Crystal & Space group & Theory & Mean bond length between the Sn site and its 8 nearest neighbours [angstrom] \\
\hline
monoclinic SnTiTe$_{6}$ & Pm, No. 6 & rVV10 & 3.319 \\